Simulation summary

Q: What does r2SCAN give for tetragonal Sc2CoIr5B2 (P4/mbm)?
A: The volume is 13 Å3/atom.